Simulation summary

Compound & Space group & Method & Mass density [g/cm^3] & Energy relative to competing phases [meV atom⁻¹] & Crystal binding energy relative to isolated atoms [eV per atom] \\
\hline
Bi2BaSb2O9 & I4/mmm, #139 & r²SCAN & 8.19 & 94 & 4.36 \\